Computed values

According to B3LYP-D4/C-PCM with no outer waters, [Sn(C5H7O2)(OH)3(H2O)](aq) (distorted octahedral, singlet, ligand bound by 2 carbonyl O; ligand, in any protonation state: acetylacetonate) has an O–H bond length of the H with the most positive partial charge of 0.973 angstrom, a ZPE of 459.6 kJ mol⁻¹ and a coordination number of Sn of 6. At the B3LYP-D4/C-PCM with no outer waters level, [Co(C3H4N2)2(H2O)4]²⁺(aq) (octahedral, quartet, ligand bound by 2 ring N, protonated at ring N ×2; ligand, in any protonation state: pyrazole) shows an O–H bond length of the H with the most positive partial charge of 0.971 angstrom, a ZPE of 640.9 kJ mol⁻¹ and a coordination number of Co of 6.